Computed values

r2SCAN gives the (110) surface of Hf5MnRh4 intermetallic (P4/mmm) (4.5 Å film) a magnetic moment of 0.3 μB/atom. r2SCAN predicts that the (110) surface of MgCoZn12 intermetallic (C2/m) (11.7 Å film) has a calculated band gap of 0.0 eV. AM05 predicts that Bi(Ta) (site 3 of 3) in tantalum niobium nitride Ta3Nb4N7 (P3m1) (16.7% Bi) has a calculated gap between filled and empty levels of 0.000 eV. HSE12s predicts that the (111) surface of Sc2Ir6B (Fm-3m) (4.6 Å film) has a calculated band gap of 0.0 eV. MACE-MPA-0+D3(BJ) (machine-learned potential) gives a sheet of BiSbSeTe2 (Cm) (2 layers) a cleavage energy of 0.4 J/m2. r2SCAN gives the (100) surface of LiZnPO4 (I-4) (9.5 Å film) a surface energy of 0.7 J/m2. HSE06 gives the (110) surface of MgPtPdAl intermetallic (F-43m) (13.1 Å film) (remark: doubtful: it includes the strain energy of another functional's geometry) a surface energy of 1.2 J/m2. PBEsol gives Ga(Si) (5-fold site) in lanthanum platinum tin silicide La2Pt4SnSi3 (C222) (1 in 9) a substitution energy of 0.3 eV. r2SCAN predicts that Se(S) (site 4 of 7) in cadmium zinc sulfide CdZn6S7 (R3m) (1 in 21) has a lattice constant a of 3.860 Å, a lattice constant c of 66.66 Å, a mean distance from the doped site to its 4 nearest neighbours of 2.436 Å and a change in volume per atom of 0.731 %. BEEF-vdW predicts that Pd5AgP (P4/mmm) has a density of states within about 0.4 eV of the Fermi level of 0.513 states/eV per atom. PBEsol predicts that the (110) surface of Co3CuAl4 intermetallic (P2/m) (4.6 Å film) has a work function of 4.6 eV. PBEsol predicts that the (010) surface of FeCo5 intermetallic (Cmmm) (5.3 Å film) has a work function of 4.8 eV.